When Cu diffusion along the coincidence interface of Ru(0001) with two sheets of graphene (13:16 interface supercell, layers twisted by 13.9°, graphene lattice strained -1% and -1%) is calculated with r2SCAN+rVV10 (remark: the same calculation in r2SCAN missed its lab check; an idealized interface), the migration barrier of the pair of substitutional Cu and a vacancy on Ru sites (along [2-1-10]) is 2.12 eV and the migration barrier of the pair of substitutional Cu and a vacancy on Ru sites (along [01-10]) is 2.12 eV. We ran r2SCAN meta-GGA on bulk diffusion of Cu in Ru (remark: this method missed its lab check) and found that its migration barrier of the pair of substitutional Cu and a vacancy on Ru sites is 2.12 eV.